Q: What does r²SCAN+U give for rhombohedral Fr2KVF6 [R-3m, #166]?
A: The K 3p orbital occupancy per atom is 6.0, the centre of gravity of the occupied K 3p states with respect to the top of the valence band is -12.96 eV, the V 3d orbital occupancy per atom is 2.9, the centre of gravity of the occupied V 3d states with respect to the top of the valence band is -2.26 eV, the F 2p orbital occupancy per atom is 5.7 and the centre of gravity of the occupied F 2p states with respect to the top of the valence band is -4.35 eV.